First-principles data

c-silicon, Mo at an interstitial site, charge +1, spin 1/2, about C3v symmetry, nucleus: Si with 4 Si at 2.34 to 2.35 Å, 4.83 Å from the atom with the most spin / HSE06 hybrid DFT (remark: sensitive to the k-mesh; rough, as it's sensitive to the k-mesh; the isotropic part lacks core polarization) / isotropic ²⁹Si hyperfine coupling a -40.7 MHz / axial ²⁹Si hyperfine coupling b (A∥ = a + 2b) -8.40 MHz